MS2 predicts that PdSeBr (space group #12) (at the lattice parameters of PdSBr) has a calculated band gap of 0.87 eV. r2SCAN-L gives CoMoAs2 (space group #194) a density of states within about 0.2 eV of the Fermi level of 0.532 states/eV per atom. r2SCAN+D3(BJ)-ATM predicts that C9H5F3MoO3 (space group P1) (at 2 GPa) (remark: doubtful) has a hole mass (harmonic mean over directions) of 7.846 m_e. SG4 gives Na2InGaTe4 (space group #38) an energy relative to the I-42m order of 6.084 meV/atom. PET-OMat-S (machine-learned potential) gives Rh4IrPtAl6 (space group #123) a bulk modulus of 193 GPa. MVS gives BaSc2FeO6 (space group #148) a calculated band gap of 0.00 eV. DFT-LDA gives Mn2Zr2CSi2 (space group #139) a calculated band gap of 0.00 eV. HSE06+D3(BJ) predicts that gallium oxide (space group #62) (uniaxially strained by +2.25% along [100], zero transverse strain) has a calculated band gap of 3.24 eV. When unstrained Ga2O3 (β) is measured, the band gap is 4.6 eV (bulk sample, REELS). PET-OMat-S (machine-learned potential) predicts that In3Al2P2Sb3 (space group #160) ([1-100] axis strained uniaxially by +1.2%) has an energy relative to the unstrained cell of 0.911 meV/atom and a uniaxial stress, positive in tension of 0.798 GPa. GGA-PBEsol predicts that RhRu6Pt (space group #187) (at the lattice parameters of RhCo6Pt) has a density of states within about 0.2 eV of the Fermi level of 0.753 states/eV per atom, a shear modulus (Hill average) of 300.0 GPa, a Young's modulus (Hill average) of 785.6 GPa, an elastic constant C11 of 1125 GPa, an elastic constant C12 of 479.6 GPa and an elastic constant C13 of 430.6 GPa. HSE predicts that Sc2MoO6 (space group #121) has an elastic constant C33 of 266.5 GPa, an elastic constant C44 of 55.87 GPa, a Poisson's ratio (Hill average) of 0.332, a longitudinal speed of sound in a polycrystal of 7.444 km/s, a transverse speed of sound in a polycrystal of 3.737 km/s and an elastic Debye temperature of 542.8 K. SCAN predicts that Ta2Co3Ir (space group R-3m) has a net magnetic moment of 0.72 μB per atom. HSE12s gives RhNi4 (space group #139) a calculated band gap of 0.00 eV. DFT-LDA predicts that CsSrCO3F (space group P-6m2) (remark: doubtful) has a hole mass (harmonic mean over directions) of 2.041 m_e. LAK gives bismuth dioxide (space group #141) (remark: doubtful: it includes the strain energy of another functional's geometry) an energy relative to the C2/c structure of 127.3 meV/atom. r²SCAN gives Fe3Rh (space group #225) a calculated band gap of 0.00 eV. PET-OMat-S (machine-learned potential) predicts that TaMnNi2 (space group I4/mmm) has a shear modulus (Hill average) of 87.85 GPa, a Young's modulus (Hill average) of 221.5 GPa, an elastic constant C11 of 216.4 GPa, an elastic constant C12 of 160.8 GPa, an elastic constant C13 of 77.54 GPa and an elastic constant C33 of 323.6 GPa. r²SCAN gives Ru4Al5Ge (space group Cmmm) a lattice constant a of 4.341 Å, a lattice constant b of 14.32 Å, a lattice constant c of 4.349 Å, a density of 7.517 g/cm³ and a mean distance to the nearest neighbour of 2.546 Å. r²SCAN gives CsRbCu2H4 (space group #216) a hole mass (harmonic mean over directions) of 0.865 m_e. AM05 gives Sc2FeCo3 (space group R-3m) a net magnetic moment of 0.48 μB per atom. MACE-MPA-0 (machine-learned potential) gives Re13Fe3 (space group #38) a shear modulus (Hill average) of 111.7 GPa, a Young's modulus (Hill average) of 295.6 GPa, a Poisson's ratio (Hill average) of 0.323, a longitudinal speed of sound in a polycrystal of 4.775 km/s, a transverse speed of sound in a polycrystal of 2.442 km/s and an elastic Debye temperature of 335.3 K. HSE gives Mg2Hg3ZnS6 (space group P3m1) (at 1 GPa) a mean electron effective mass of 0.16 electron masses. SevenNet-0 (machine-learned potential) predicts that Pd2AgCu2In (space group #156) has a formation energy of -0.15 eV per atom. SCAN0 predicts that Ba3MoO6 (space group #12) (+6.75% [100]/[010] shear strain) has a calculated band gap of 4.42 eV.